Task: estimate the r2SCAN+rVV10 result for a top Al atom (originally bonded to 3 F and 3 O) on fluorinated α-phase Al2O3(0001) with 10.2 F per square nanometre (in a rebuilt form of the surface, 1.37 nm² cell) (remark: the starting site has a lower form; the surface has many rebuilt forms, and lower ones may exist).
Answer: net Bader charge on the Al atom 2.62 e and d_min(Al–surface) 1.88 Å

Task: estimate the r2SCAN+rVV10 result for a top Al atom (originally bonded to 5 F) carrying 3 hfac (the surface has 3 F fewer) on (11-20)-oriented α-AlF3 (1.39 nm² cell) (remark: a state may be metastable).
Answer: net Bader charge on the Al atom 2.65 e, net Bader charge of all ligands -2.63 e, displacement of the Al atom away from the surface 0.35 Å, d_min(Al–surface) 1.81 Å and number of bonds still linking the Al atom to the surface 3